* NaLiO in P4/nmm: r²SCAN K0 70 GPa